Calculated properties

[GGA-PBEsol] Bi3Sb2Te5 [No. 166], +1% uniaxial strain along [0001]: ⟨ε⊥⟩ = -0.302 %
[r²SCAN] H2InFeO4 [No. 6] (remark: doubtful: it includes the strain energy of another functional's geometry): ΔHf = -1.41 eV atom⁻¹
[GLLB-SC] Na2HgO2 [I4/mmm], +0.8% biaxial strain in the (001) plane (remark: doubtful): direction-averaged hole mass mh (harmonic mean) = 2.650 m_e
[rVV10] PbHgS2 [P3m1]: average electron effective mass = 0.18 m_e
[LDA] MgMnS2 (magnesium manganese sulfide) [No. 115]: calculated Eg = 1.95 eV
[PBE0@PBE] ordered Ga0.5Al0.5N [No. 141]: calculated Eg = 4.07 eV
[LDA] ordered Sn0.5Ge0.5S [No. 123]: ΔHf = -0.37 eV atom⁻¹
[PET-OMat-S (machine-learned potential)] TaV5N6 [P-6m2]: ΔHf = -1.19 eV atom⁻¹
[PET-OMat-S+D3(BJ) (machine-learned potential)] In3GaAlSb5 [Cm], +3% biaxial strain in the (100) plane: atomic volume = 33.7 A^3/atom
[LDA] In3Al2GaSe6 (indium aluminum gallium selenide), two-dimensional crystal, +1.5% uniaxial strain along a shortest lattice vector (remark: doubtful): electron affinity = 4.84 eV
[GGA-PBEsol] ordered Ba0.5Sr0.5TiO3 [No. 44], +2.4% uniaxial strain along [100]: a-axis length = 5.723 angstrom, unit-cell parameter b = 7.789 angstrom, c-axis length = 5.611 angstrom, ρ = 5.532 g/cm³, mean nearest-neighbor separation = 2.047 angstrom, shortest Ti–neighbor distance in the first coordination shell = 1.870 angstrom
[rev-vdW-DF2] CuPH4 [No. 65]: ρ = 3.328 g/cm³, mean nearest-neighbor separation = 1.761 angstrom, a-axis length = 5.888 angstrom, unit-cell parameter b = 5.978 angstrom, c-axis length = 2.794 angstrom, average P-site bond length (2 nearest neighbors) = 1.736 angstrom